Simulation summary

oxygen [C2/m], at a pressure of 3 GPa by r2SCAN+D3(BJ) (remark: doubtful) -> hole effective mass (harmonic mean over directions) 2.240 mₑ